First-principles data

With PBEsol ΔSCF on r2SCAN+rVV10 geometries, we obtain for a surface Zr atom (bonded to 6 O, and to Cl of the adsorbate; 0.9 Å below the adsorbate-free surface's top heavy atom; one of 2 alike) beside intact adsorbed SiCl4 on bare monoclinic ZrO2(-111) (coverage 0.75 per nm²) (remark: its lab check passed, but had no case like this; at best metastable, as a reacted form is lower; less sure for a transition metal in a compound) a Zr 3d5/2 binding energy shift relative to the substrate peak of 0.07 eV.